{"compound": "CHCCH adsorbed on the Mo (321) facet", "method": "rev-vdW-DF2", "minimum adsorbate–surface C–Mo distance [Å]": 2.15, "minimum adsorbate–surface H–Mo distance [Å]": 2.15, "d_max(C-H) within the adsorbate [Å]": 1.14, "longest carbon-carbon bond length in the adsorbate [Å]": 1.43}